DFT results

HSE06 gives a Ge atom (bonded to 3 Si at 2.39 to 2.59 Å and 1 Ge at 2.51 Å; 2.1 Å from the defect's centre; 2.1 Å into the Si0.5Ge0.5 from the interface) at a Ge vacancy (charge -2; 0.7 Å into the Si0.5Ge0.5 from the interface) in a stack of pseudomorphic Si0.5Ge0.5 on Si(001) (remark: one small model of the interface) an IAO-derived net atomic charge q(Ge) in the ground state of -0.12 e.